Computed values

Calculations on Ba5Sb4(100) [Cmce] on KCl(100) [Fm-3m], coincidence cell 2 with r2SCAN+rVV10 with HSE06 band edges yield a VBM of Ba5Sb4 relative to KCl of 4.72 eV and a CBM of Ba5Sb4 relative to KCl of -1.16 eV.